[PET-OMAD-S (machine-learned potential)] RuCu₄Al₁₀ in I4/mmm, Sn_Al (site 1 of 3), substitution level 1/20: substitution energy = 0.3 eV
[GGA-PBEsol] La₂GaTe in R-3m, (11-20) surface, 4.3 Å thick film: surface formation energy = 0.9 J/m2
[r²SCAN+D3(BJ)-ATM] CdAl₄As₄Se in R3m, Ge_As (site 1 of 4), substitution level 1/16: substitution energy = 2.1 eV
[LDA] barium metatitanate (BaTiO₃) in Amm2, Ir_Ti, 25% Ir substitution: net magnetic moment of the simulation cell (spin only) = 1 μB, maximum spin magnetic moment on a single atom = 0.539 μB
[GAM] Al5P2AsSb2 in R3m, (11-20) surface, 8.2 Å film (remark: doubtful: it includes the strain energy of another functional's geometry): surface formation energy = 0.5 J/m2
[GAM] Ti2FeCoSb2 in R3m, neutral Sb vacancy (next to 1 Co and 3 Fe), 24-atom cell (remark: doubtful): electron spin polarization in an energy window around E_F = -55.72 %, net magnetic moment of the simulation cell (spin only) = 3.012 μB, maximum spin magnetic moment on a single atom = 2.268 μB
[WC] ordered Si₀.₅Ge₀.₁₈₇₅Sn₀.₃₁₂₅ in P1, neutral v_Ge (next to 1 Si and 3 Sn), vs. pure elements, 32 atoms/cell (remark: doubtful: it includes the strain energy of another functional's geometry): formation energy = 1.5 eV
[r²SCAN] SrAgCu in P-6m2, (11-20) surface, 6.7 Å thick film (remark: doubtful): N(E) within ~0.2 eV of E_F = 0.348 states/eV per atom
[r²SCAN+rVV10] Ag2Sn in P-62m, neutral Ag vacancy (13-fold site), 27-atom cell, Sn-rich: formation energy = 0.2 eV
[r²SCAN] BaTiRhP₂ in I-4m2, (100) surface, 5.9 Å thick film: vacuum work function = 3.8 eV
[r²SCAN] RaAgPoF in P4/nmm, (100) surface, 7.0 Å thick film: electron affinity (EA) = 2.2 eV
[MACE-MPA-0 (machine-learned potential)] MnAl₂Si in P6₃/mmc, Sn_Al, substitution level 1/16: substitution energy = 1.4 eV
[SOGGA] Mg₃Y₃CuSi₂ in P-62m: computed band-gap energy = 0.0 eV
[HSE06+D3(BJ)] AgSb₂Te₄ in R-3m: N(E) within ~0.2 eV of E_F = 0.374 states/eV per atom
[r²SCAN] Ta₄Ir in I4/m, (110) surface, 10.1 Å thick film: surface formation energy = 3.5 J/m2
[HSE] Ga₅AlN₆ in C222, neutral v_N (next to 1 Al and 3 Ga), vs. pure elements, 24 atoms/cell (remark: doubtful: it includes the strain energy of another functional's geometry): formation energy = 4.4 eV
[MS0] CaCu₄Sb₂ in P4₂/mnm (remark: doubtful: it includes the strain energy of another functional's geometry): ΔE_f = -0.2 eV per atom
[optB88-vdW] InSb₅Se₄Te₅, neutral Sb_Se (site 1 of 4) in a sheet, vs. pure elements, 30 atoms/cell (remark: doubtful: it includes the strain energy of another functional's geometry): formation energy = 1.0 eV
[r²SCAN] ordered Al₀.₅In₀.₅Sb in Amm2 (remark: doubtful: the cells may differ in a second way, such as a distortion that only some of them made, so their differences needn't come from the stated change): N(E) within ~0.4 eV of E_F = 0.353 states/eV per atom
[HSE] ordered Ba₀.₅Sr₀.₅S₆ in C2: ΔE_f = -0.6 eV per atom
[HSE] CaAg₂O₄ in I4₁/a, Pd_Ag, substitution level 1/8: substitution energy = -0.9 eV
[GGA-PBEsol] CrAl₈ in I4/mmm, (001) surface, 7.8 Å thick film: surface formation energy = 1.3 J/m2
[r²SCAN+rVV10] Ni₃AuSb₈ in R-3, neutral Sb_Au, vs. pure elements, 48 atoms/cell: formation energy = 0.8 eV
[HSE] Na2AgAuPb2Se4 in P-1: volume = 28 Å3/atom